First-principles data

BaEr$_{2}$PdO$_{5}$ (Immm) by GGA-PBEsol -> DOS within ~0.2 eV of E$_{F}$ 1.164 states/eV per atom, spin polarization P close to the Fermi level -79.58 %, maximum spin magnetic moment on a single atom 2.673 μB
In4AlN4Sb (R3m), +1% biaxial strain in the (0001) plane by r²SCAN -> atomic volume 17.8 Å^3/atom
Ba2CaSb2 (P-3m1), on the lattice of Ba2SrSb2 by HSE06+SOC -> computed direct band gap 0.839 eV
BaAs$_{3}$ (C2/m), under uniaxial strain of +1% in the [001] direction by AM05 -> DOS within ~0.2 eV of E$_{F}$ 0.117 states/eV per atom, strain energy per atom 0.452 meV per atom, σ (uniaxial, tension positive) 0.487 GPa